Simulation summary

Task: estimate the r2SCAN on r2SCAN+rVV10 geometries result for a surface Si atom (bonded to O and 2 Si, and to O of the adsorbate; 1.4 Å below the adsorbate-free surface's top heavy atom) beside reacted MoO2Cl2 (split into Cl2MoO (on O) and O (on Si)) on fully OH-functionalized Si(111), one OH per top-layer atom (0.87 nm⁻² coverage) (remark: an idealized termination; other products may be lower).
Answer: Bader charge of Si (ground state) 1.43 e and Bader charge of Si (with the core hole, counting its charge) 0.77 e